DFT results

When MgCrF6 (R-3) is calculated with DFT-r2SCAN, the energy of formation is -3.2 eV per atom.
When Lu3GaN (Pm-3m) (on the lattice of Sc3GaN) is calculated with vdW-DF2, the density of states within about 0.2 eV of the Fermi level is 0.322 states/eV per atom.
When Sn2GeSiO8 (No. 35) is calculated with DFT-r2SCAN (remark: without LO-TO splitting), the top optical phonon is 843 cm⁻¹.
We ran RPA@r2SCAN on Ru3CN2 (No. 38) and found that its energy of formation is 0.8 eV per atom.
When ZnCdAl4O8 (C2/m) is calculated with DFT-PBEsol (remark: doubtful), the hole mass (harmonic mean over directions) is 1.685 m_e.
We ran HSE06+D3(BJ) on LiSeO3F (No. 12) (remark: without LO-TO splitting) and found that its top optical phonon is 1042 cm⁻¹.
We ran PET-OMat-S+D3(BJ) (machine-learned potential) on AlPS2Se2 (No. 5) and found that its lowest optical phonon at the zone centre (negative if imaginary) is 55.65 cm⁻¹.
We ran DFT-HSE06 on HfTi4Mn (No. 12) ((001) plane strained biaxially by -2.4%) and found that its density of states within about 0.2 eV of the Fermi level is 0.447 states/eV per atom, its energy relative to the unstrained cell is 18.71 meV/atom and its mean in-plane stress, positive in tension is -7.681 GPa.